First-principles data

PET-MAD, in a cluster expansion on structures that the potential relaxed and DFT didn't predicts that ZnBeTe2 (I-42d) (pair: Be Zn) has a disordering temperature by a learned potential's cluster expansion of 310 K, a temperature of full disorder by a learned potential's cluster expansion of 320 K, a share of antisites at 1000 K by a learned potential's cluster expansion of 50 % and an ordering energy by a learned potential's cluster expansion of 11 meV per atom.
PET-MAD, in a cluster expansion on structures that the potential relaxed and DFT didn't gives Ti<sub>4</sub>WN<sub>4</sub> (I4/m) (pair: Ti W) a disordering temperature by a learned potential's cluster expansion of 3140 K, a share of antisites at 1000 K by a learned potential's cluster expansion of 0.7 % and an ordering energy by a learned potential's cluster expansion of 77 meV per atom.
PET-MAD, in a cluster expansion on structures that the potential relaxed and DFT didn't gives Cu2ZnSiSeS3 (P1) (pair: Cu Zn) a disordering temperature by a learned potential's cluster expansion of 430 K, a temperature of full disorder by a learned potential's cluster expansion of 910 K, a share of antisites at 1000 K by a learned potential's cluster expansion of 60.7 % and an ordering energy by a learned potential's cluster expansion of 13 meV per atom.
PET-MAD, in a cluster expansion on structures that the potential relaxed and DFT didn't gives HfZr4O (C2/c) (pair: Hf Zr) a disordering temperature by a learned potential's cluster expansion of 460 K, a temperature of full disorder by a learned potential's cluster expansion of 2730 K, a share of antisites at 1000 K by a learned potential's cluster expansion of 56.7 % and an ordering energy by a learned potential's cluster expansion of 18 meV per atom.